Simulation summary

With LAK with a full core hole on r2SCAN geometries, we obtain for an O atom (neighbours Ga at 1.90 Å (which has 4 O), Zn at 2.14 Å (4 O), In at 2.18 Å (4 O), Zn at 2.22 Å (4 O); 2.51 Å from the defect) at an O vacancy (charge +2; the missing O was bonded to 1 Ga and 3 Zn; nearest metals Zn at 2.1 Å, Zn at 2.1 Å, Ga at 2.1 Å, Zn at 2.3 Å and Ga at 3.1 Å) in InGaZnO$_4$ (amorphous) (remark: such values missed their lab check; a learned potential made the glass) an O K-edge XANES onset shift (same atom, with defect minus without) of 0.13 eV and a ΔE$_{centroid}$ (O K-edge XAS, relative to the same atom without the defect) of -0.42 eV.